cubic Ga3BN4 (space group P-43m) by rSCAN (remark: doubtful: it includes the strain energy of another functional's geometry) → excess enthalpy over a mechanical mixture of F-43m GaN and F-43m BN 219.8 meV/atom